Formula & Case & Theory & Remark & Cl-Zr separation in the product between the intended bonding partners [Å] \\
\hline
surface-fluorinated monoclinic ZrO2(-111) (F coverage: 18.0 atoms/nm²) & ligand transfer F* + TiCl4 → Cl* + TiFCl3, which hands Cl to a top Zr atom (originally bonded to 5 F and 3 O; already with 2 Cl in place of as many F), periodic surface cell, 1.33 nm² in area & r2SCAN+rVV10 & other bonds change too; the ligand ends on another atom; the starting surface has a lower form; the surface is metastable, as it has a lower form & 4.66 \\